## B4 MgSe, biaxially strained by -0.75% in the (11-20) plane
BEEF-vdW results
volume: 26.9 Å³/atom

## HfCoCuSi2 [I-4m2]
GGA-PBEsol results
density of states within about 0.2 eV of the Fermi level: 0.661 states/eV per atom
shear modulus (Hill average): 77.69 GPa
Young's modulus (Hill average): 204.2 GPa
elastic constant C11: 244.8 GPa
elastic constant C12: 133.7 GPa
elastic constant C13: 153.5 GPa

## Ti2MoAl2 [C2/m]
HSE06 hybrid DFT results
bulk modulus: 141 GPa

## Cd2ZnTe3 [P3m1], +1% biaxial strain in (0001), no Poisson relaxation
HSE06 hybrid DFT results
calculated band gap: 1.50 eV

## La4Pt2Cu3Ag3 [Fmm2]
BEEF-vdW results
remark: doubtful: it relaxed to a cell whose proportions differ from the given one's by over 8%
volume: 23.6 Å³/atom

## rocksalt SrO
r²SCAN+D3(BJ)-ATM results
mean electronic relative permittivity: 3.521
long-wavelength refractive index (mean over directions): 1.876
birefringence (extraordinary less ordinary index): 0.000
measured: electronic permittivity = 3.46 (rocksalt), refractive index = 1.87 (average index)

## PdSb2 [Pnnm], -1.2% [010] uniaxial strain
r2SCAN meta-GGA results
longest distance from Sb to its first shell of neighbours: 2.866 Å
mean transverse strain: 0.352 %

## Rb2MgI3Cl [Immm]
GGA-PBEsol results
volume: 37.6 Å³/atom

## In5AlAs6 [P-4m2]
r2SCAN meta-GGA results
volume: 27.5 Å³/atom

## ZrSn2Ga [I4/mmm]
HSE06 hybrid DFT results
formation energy: -0.23 eV/atom

## HfZrAu2 [P4mm]
MACE-MPA-0 (machine-learned potential) results
elastic constant C44: 83.13 GPa
Poisson's ratio (Hill average): 0.329
longitudinal speed of sound in a polycrystal: 3.949 km/s
transverse speed of sound in a polycrystal: 1.995 km/s
elastic Debye temperature: 247.4 K

## NbGa [Cmcm]
MACE-MPA-0 (machine-learned potential) results
volume: 16.3 Å³/atom

## Ti2AgAl3 [P3m1]
EAM (force field) results
remark: without LO-TO splitting
highest zone-center phonon: 285 cm-1

## CdIn2GeAs4 [I-42m]
SG4 results
bulk modulus: 59 GPa

## chalcopyrite MgSiAs2
PET-OMAD-S (machine-learned potential) results
elastic constant C44: 37.88 GPa
highest zone-centre vibration of the computed cell: 384.8 cm⁻¹
Poisson's ratio (Hill average): 0.323
longitudinal speed of sound in a polycrystal: 5.059 km/s
transverse speed of sound in a polycrystal: 2.588 km/s
elastic Debye temperature: 301.8 K

## TiPtS3Se [P3m1]
MS0 results
calculated smallest direct gap: 0.414 eV

## PbB2ZrS6 [R-3]
r2SCAN meta-GGA results
volume: 22.2 Å³/atom

## SnGe4Se4Te [R3m], +0.75% biaxial strain in the (0001) plane
SevenNet-l3i5 (machine-learned potential) results
lowest optical phonon at the zone centre (negative if imaginary): 27.85 cm⁻¹

## Mg2Al2Te4Se [P-3m1], -0.5% [1-100] uniaxial strain
vdW-DF2 results
volume: 31.3 Å³/atom

## Li6AsP [P-6m2]
GGA-PBEsol results
calculated band gap: 0.53 eV

## KCaBr3 [Cmcm], -1.5% biaxial strain in the (001) plane
HSE06 hybrid DFT results
remark: without LO-TO splitting
highest zone-center phonon: 214 cm-1

## PtS2O8 [C2/m]
MACE-MPA-0+D3(BJ) (machine-learned potential) results
bulk modulus: 21 GPa

## GeSb2Te4 [R3m], biaxially strained by -1% in the (0001) plane
rVV10 results
energy relative to the unstrained cell: 1.467 meV/atom
mean in-plane stress, positive in tension: -0.711 GPa

## YSF [P6_3mc]
PBEsol+D3(BJ) results
calculated smallest direct gap: 3.342 eV

## ZrRhPtIn [I-4m2]
r2SCAN meta-GGA results
volume: 17.3 Å³/atom

## CuGa3P2Se2 [P-4m2]
r2SCAN meta-GGA results
lowest optical phonon at the zone centre (negative if imaginary): 60.67 cm⁻¹
mean lattice thermal conductivity at 300 K: 11.02 W/(m K)
lattice thermal conductivity across the c axis at 300 K: 12.94 W/(m K)
lattice thermal conductivity along the c axis at 300 K: 7.173 W/(m K)
mean lattice thermal conductivity at 300 K with a single isotope of each element: 11.24 W/(m K)

## AgGeSiAs2P [P1]
r2SCAN meta-GGA results
density of states within about 0.4 eV of the Fermi level: 0.156 states/eV per atom
highest zone-centre vibration of the computed cell: 402.5 cm⁻¹
energy of mixing from AgGeSiP3 and AgGeSiAs3 in the Cm structure: 10.34 meV/atom

## Ti2Ru5Ir [Amm2]
r2SCAN meta-GGA results
volume: 14.1 Å³/atom

## CaAl2Ge2O8 [P-3]
r²SCAN+D3(BJ)-ATM results
static dielectric constant: 6.9

## LaAu4Sn [P6/mmm]
PET-OMat-S (machine-learned potential) results
remark: without LO-TO splitting
highest zone-center phonon: 129 cm-1

## Mg6GeO8 [Fm-3m], -1.5% biaxial strain in the (001) plane
GGA-PBEsol results
remark: without LO-TO splitting
highest zone-center phonon: 609 cm-1

## SrVF6 [R-3m]
LDA+U results
largest spin moment on one atom: 0.936 μB